RhCd2Zn3 (P4/mmm) was studied in HSE, where its volume equals 16.6 Å³/atom.